Calculated properties

Within LDA, TaRu2Cu (space group Fm-3m, no. 225) is found to have a formation enthalpy of -0.07 eV atom⁻¹.
Within rSCAN, Li3VSe4 (space group P-43m) (remark: doubtful: it includes the strain energy of another functional's geometry) is found to have a formation enthalpy of -1.11 eV atom⁻¹.